Computed values

Co(acac)2 adsorbed on Co/Si-terminated CoSi(100) precovered with 1.9 acac per nm², 1.56 nm² cell, acac: acetylacetonate
functional: rev-vdW-DF2
longest C-C bond length within the adsorbate: 1.50 Å
longest Co-O bond length within the adsorbate: 1.85 Å
C-O bond length within the adsorbate: 1.29 Å